Calculated properties

According to PBEsol + Landauer transport, C atom occupying an interstitial site at the asymmetric Σ23 (5 $\bar{1}$4 3)/($\bar{5}$ $\bar{1}$3 6) interface between bcc Mo grains misoriented by 40.5° (site ranked 34 of 82 from the most stable by a learned potential, 0.66 solute atoms per nm²) (remark: the same calculation in r2SCAN missed its lab check on pure metals' clean boundaries) has an added area-specific resistance vs. the undoped boundary of 0.057 fΩ m², a specific resistance (resistance × area) of 0.949 fΩ m², a mean electron reflection probability for incidence from the (5 $\bar{1}$4 3) grain of 54.6 %, a mean electron reflection probability for incidence from the ($\bar{5}$ $\bar{1}$3 6) grain of 54.1 % and a Landauer conductance per unit area of 0.5731 ×10¹⁵ S/m².